Computed values

## alpha-quartz SiO2 in P3221, +0.5% biaxial strain in the (0001) plane
HSE06@PBE results
theoretical band gap: 7.76 eV
experiment: unstrained SiO2 (α-quartz, P3121): band gap = 8.9 eV